First-principles data

Task: estimate the rev-vdW-DF2 result for a parallel bilayer of Bi2SeTe2 midway between AbCaB CaBcA and AbCaB AbCaB stacking (sites lettered from the bottom, anions in capitals) (remark: not checked against measurements; sensitive to the choice of valence shells).
Answer: energy relative to AbCaB CaBcA stacking 47.07 meV per unit cell and interlayer separation measured between the facing planes of atoms 3.179 Å